Computed values

Calculations on TiV2Co9 in P4/mmm, tetragonal with r2SCAN meta-GGA yield a colour parameter L* of 85, a colour parameter a* of 0.00, a CIELAB yellow-blue coordinate b* of 2 and a CIELAB chroma C* of 2.
With r2SCAN meta-GGA, we obtain for Ra2Cu2O3 in C2/m, monoclinic a calculated direct gap E_g^dir of 2.01 eV and a calculated fundamental gap including spin–orbit effects of 1.77 eV.
Calculations on Cu6Zn6In in Immm, orthorhombic with r2SCAN meta-GGA yield a cell volume per atom of 13.6 Å^3/atom.
Calculations on Sc4SiPSe2 in P2/m, monoclinic with r2SCAN meta-GGA (remark: metallic, and in good metals electrons carry most of the heat) yield a K/G of 1.47, a speed of longitudinal sound waves of 6.38 km s⁻¹, a shear sound velocity of 3.81 km s⁻¹, an average sound velocity of 4.22 km s⁻¹, a T_D of 462 K and a glass limit of κ_lat of 1.1 W/mK.